Task: estimate the r²SCAN+SOC result for monoclinic Cu$_2$HgSnSe$_2$S$_2$ (C2) (remark: The undoped crystal's own electrons and holes change the coefficient by 10 μV/K or more up to 10¹⁹ per cm³ at 300 K, up to 10²⁰ at 600 K and up to 10²⁰ at 900 K, and the second set's often at heavier doping and lower temperature too. Those values, of which some even have their sign reversed, hang on the gap, and on giving electrons and holes the same relaxation time. r2SCAN can close a real gap. HSE06 gives these bands a gap of 0.49 eV).
Answer: conductivity-to-relaxation-time ratio (undoped, most conductive direction, 300 K) 0.95 ×10¹⁸ per Ω m s, conductivity-to-relaxation-time ratio (undoped, most conductive direction, 600 K) 2.5 ×10¹⁸ per Ω m s, conductivity-to-relaxation-time ratio (undoped, most conductive direction, 900 K) 4.5 ×10¹⁸ per Ω m s, electrical conductivity divided by relaxation time (undoped, second-best conducting axis, 300 K) 0.74 ×10¹⁸ per Ω m s, electrical conductivity divided by relaxation time (undoped, second-best conducting axis, 600 K) 2.1 ×10¹⁸ per Ω m s and electrical conductivity divided by relaxation time (undoped, second-best conducting axis, 900 K) 4.1 ×10¹⁸ per Ω m s

Task: estimate the r²SCAN+SOC result for RhPO4 (Imma) (remark: The undoped crystal's own electrons and holes change the coefficient by 10 μV/K or more up to 10¹⁸ per cm³ at 900 K, and the second set's often at heavier doping and lower temperature too. Those values hang on the gap, and on giving electrons and holes the same relaxation time. r2SCAN usually makes a gap too narrow. HSE06 gives these bands a gap of 3.14 eV).
Answer: carrier concentration n = p in the undoped material at 900 K 7.7e+16 per cm³

Task: estimate the r²SCAN and HSE06 result for defect chalcopyrite MnGa$_2$S$_4$.
Answer: frequency of the highest polar LO mode 388 cm^-1

Task: estimate the r²SCAN+rVV10 result for monoclinic MnNb$_2$S$_6$ (C2/m) (T/K = 600).
Answer: median phonon mean free path for heat conduction 39 nm, κ-weighted median phonon speed 3.1 km/s and median phonon lifetime (heat-carrying modes) 11 ps

Task: estimate the r²SCAN+rVV10 and r²SCAN result for 2H-MoSe$_2$.
Answer: average longitudinal optical (LO) phonon energy 37 meV

Task: estimate the HSE06+SOC result for p-type conduction in triclinic BaBiO(AsO$_4$) (P-1).
Answer: thermopower at 300 K for a doping level of 1e+18 cm⁻³ 604 μV/K, thermopower at 300 K for a doping level of 1e+19 cm⁻³ 407 μV/K, thermopower at 300 K for a doping level of 1e+20 cm⁻³ 216 μV/K and thermopower at 300 K for a doping level of 1e+21 cm⁻³ 73 μV/K

Q: What does r²SCAN+rVV10 give for trigonal Mo$_3$Se$_4$S$_2$ (P3m1)?
A: The energy above the hull (EAH) is 20 meV per atom, the atomisation energy per atom is 4.70 eV atom⁻¹ and the ρ is 6.05 g/cc.

Task: estimate the r²SCAN result for orthorhombic LaNi$_4$Si (Cmmm) (remark: without LO-TO splitting).
Answer: highest Γ-point phonon frequency 367 cm^-1